With HSEsol, we obtain for In4Sn4BiSb3 [P-43m] (remark: doubtful: it includes the strain energy of another functional's geometry) an energy of mixing ΔE_mix (reference states: InSnBi and InSnSb, both in space group F-43m) of -1.739 meV atom⁻¹.